Computed values

Mg4ZnGa (#123), (110) surface, film thickness 6.9 Å
functional: r²SCAN
⟨dNN⟩: 2.822 Å
slab thickness between the outermost nuclei: 5.082 Å
smallest interatomic separation: 2.791 Å

Sc3CoIn (P63/mmc), (10-10) surface, 11.8 Å film
functional: r²SCAN
⟨dNN⟩: 2.574 Å
slab thickness between the outermost nuclei: 10.28 Å
smallest interatomic separation: 2.327 Å

Ba2Pt2Al (#166), (11-20) surface, film thickness 4.4 Å
functional: r²SCAN
⟨dNN⟩: 2.708 Å
slab thickness between the outermost nuclei: 3.486 Å
smallest interatomic separation: 2.480 Å

CoNi2Se4 (C2/m), (010) surface, 5.4 Å film
functional: r²SCAN
⟨dNN⟩: 2.294 Å
slab thickness between the outermost nuclei: 3.927 Å
smallest interatomic separation: 2.237 Å

HfWSi (#62), (100) surface, film thickness 10.3 Å
functional: r²SCAN
⟨dNN⟩: 2.558 Å
slab thickness between the outermost nuclei: 9.326 Å
smallest interatomic separation: 2.402 Å

Sc2Co3Si (#194), (10-10) surface, film thickness 4.3 Å
functional: PBEsol
⟨dNN⟩: 2.419 Å
slab thickness between the outermost nuclei: 3.105 Å
smallest interatomic separation: 2.293 Å

Ta2NbAsP2 (#38), (010) surface, film thickness 14.9 Å
functional: r²SCAN
⟨dNN⟩: 2.520 Å
slab thickness between the outermost nuclei: 13.89 Å
smallest interatomic separation: 2.437 Å

Ag8In3 (#12), (100) surface, film thickness 4.5 Å
functional: r²SCAN
⟨dNN⟩: 2.834 Å
slab thickness between the outermost nuclei: 3.335 Å
smallest interatomic separation: 2.775 Å